{"compound": "adlayer of MoCp on Mo/Si-terminated tetragonal MoSi2(110)", "system": "surface cell area 1.61 nm²", "method": "rev-vdW-DF2", "remark": "at best metastable in rev-vdW-DF2; a forced packing, past saturation; lies above a mixture of thinner and denser layers in rev-vdW-DF2", "eΦ at an adsorbate coverage of 5.0 per nm² [eV]": 3.53, "q_Bader per adsorbate (average, 5.0 nm⁻²) [e]": 0.03}
{"compound": "intermediate in the aqueous cleavage of the Ge-Ge bond of GeH(GeH3)2-GeH3 (a cluster model of germanium) by F⁻", "system": "3 further explicit waters, etchant at 1 mol/L, direct path with no adduct; at this point: with the bond broken and a new group on the center", "method": "ωB97M-V/SMD//B3LYP-D4", "Wiberg bond index of the Ge–Ge bond to the leaving group": 0.07, "IAO partial charge of the central Ge [e]": 0.54, "IAO-derived partial atomic charge on the Ge being displaced [e]": -0.33, "Wiberg bond order (WBO) of the new germanium–fluorine bond": 0.48}
{"compound": "amorphous In-Ga-Zn-O (In:Ga:Zn = 4:2:3)", "system": "Zn atom (bonded to 4 O at 1.89 to 2.03 Å), quenched sample no. 3, free of defects", "method": "r2SCAN", "remark": "such values missed their lab check; a learned potential made the glass", "⁶⁷Zn C_Q [MHz]": 15.6, "electric field gradient asymmetry parameter": 0.55}
{"compound": "3C-silicon carbide", "space_group": "F-43m, No. 216", "system": "Nb_C defect", "method": "HSE06", "remark": "a charge may not be stable", "0–0 transition energy for electron capture starting from charge state +2 [eV]": 1.50, "lattice relaxation energy for electron capture by the +2 charge state [eV]": 0.42, "mean phonon energy Eph for capture of an electron by the +2 charge state [meV]": 58, "Huang–Rhys factor S (lower bound, electron capture, q = +2)": 7.3, "classical ΔEb for nonradiative electron capture at charge +2 [eV]": 0.68, "PL peak position for radiative electron capture by the +2 charge state [eV]": 1.07}
{"compound": "Cu native-oxide surrogate, Cu2O(100) with 5.6 bridging OH per square nanometer", "system": "reaction O-H* + Hf(NMe2)4 → O-Hf(NMe2)3* + HNMe2 (Hf(NMe2)4 = tetrakis(dimethylamido)hafnium) at a full inhibitor layer of acetylacetone (enol) (bound by Hacac + OH* → C5H7O2* + H2O; 2.8 per nm²), 1.43 nm² supercell", "method": "rev-vdW-DF2//r2SCAN+rVV10", "remark": "not checked against measurements", "energy of the transition state with respect to the separated reactants [eV]": 2.01, "reaction barrier from the adsorbed state [eV]": 2.52, "E(adsorbed products) − E(separated reactants) [eV]": 1.26, "overall reaction energy, separated reactants to separated products [eV]": 1.09}
{"compound": "Cu", "space_group": "Fm-3m", "system": "solute W on the (111) surface, unreconstructed, with the B step (close-packed, with a triangular microfacet), on the vicinal (332) surface with terraces 11.7 Å wide, one W per 7.6 Å of step, with W in place of a step-edge Cu atom", "method": "PBEsol", "remark": "converged only to about 0.04 eV", "WF shift vs. the pristine surface [eV]": 0.05}
{"compound": "pristine W(110)", "system": "one impact of a neutral 35 eV Ar atom, normal incidence, aimed 0.1 Å from the topmost W atom, impact parameters 0.10 Å to top-layer W and 1.48 Å to W lying 2.1 Å below the top, slab temperature 0 K, depth measured from the topmost host atom (negative above it)", "method": "r2SCAN molecular dynamics", "remark": "one trajectory, not a mean", "distance from the projectile to the nearest atom at 1 fs [Å]": 4.27, "distance from the projectile to the nearest atom at 6 fs [Å]": 3.62, "distance from the projectile to the nearest atom at 11 fs [Å]": 2.97, "distance from the projectile to the nearest atom at 16 fs [Å]": 2.32, "distance from the projectile to the nearest atom at 21.3 fs [Å]": 1.69, "distance from the projectile to the nearest atom at 26.1 fs [Å]": 1.43}
{"compound": "low-density non-crystalline InGaZnO4 (mass density 5.53 g/cm³)", "system": "In atom (bonded to 6 O at 2.11 to 2.34 Å), quenched sample no. 8, free of defects", "method": "LAK on r2SCAN geometries", "remark": "such values missed their lab check, which had only other elements; a learned potential made the glass; the sign means little, as η is near 1", "nuclear quadrupole interaction constant C_Q(¹¹⁵In) [MHz]": -202}
{"compound": "Cp adsorbed on Si/Ti-terminated C54-TiSi2(131) (axes a < b < c)", "method": "RPBE//rev-vdW-DF2", "remark": "the same calculation in rev-vdW-DF2 missed its lab check", "formation energy referenced to gas-phase CH4 and H2 [eV]": 5.40}
{"compound": "a-Ga2O3", "system": "O atom (bonded to 3 Ga; 3.14 Å from the defect) at interstitial H (charge -1; as a hydroxyl; nearest metals Ga at 2.5 Å, Ga at 2.5 Å, Ga at 2.6 Å, Ga at 2.7 Å and Ga at 2.7 Å)", "method": "HSE06 on r2SCAN geometries", "remark": "such values missed their lab check; a learned potential made the glass; metals trap two of the electrons, and in HSE06 such forms are almost never as stable as charge +1; includes a lasting rearrangement of the glass", "¹⁷O C_Q [MHz]": 4.34}
{"compound": "bixbyite In2O3", "space_group": "Ia-3", "system": "C on O's site next to Mo on In's site, charge +3, C1 symmetry, local vibrational mode: the highest of 2, an asymmetric O-C-Mo stretch", "method": "r2SCAN", "fraction of the mode's kinetic energy localized on the defect's C atom": 0.74, "fraction of the mode's kinetic energy on one O atom 1.33 Å from the defect C atom": 0.25, "tilt of the defect C atom's oscillation direction away from ⟨100⟩ [°]": 26}
{"compound": "elementary step CHNCHC* → CCHNC* + H* at the Co/Si-terminated (100) surface of CoSi", "method": "harmonic transition-state theory on optB88-vdW//rev-vdW-DF2", "remark": "the same calculation in rev-vdW-DF2 missed its lab check on barriers", "log10 k_fwd (s⁻¹) at 200 °C": 4.2, "log10 k_fwd (s⁻¹) at 300 °C": 5.9, "log10 k_fwd (s⁻¹) at 400 °C": 7.1, "log10 kb (s⁻¹ per site, unit coverages) at 300 °C": 8.5}